First-principles data

r2SCAN+rVV10 with HSE06 band edges run on Fd-3m Ge(100)/Fm-3m LaN(100) stack finished: ΔE_v (film relative to the substrate) = 0.727 eV, ΔE_c (film relative to the substrate) = 0.756 eV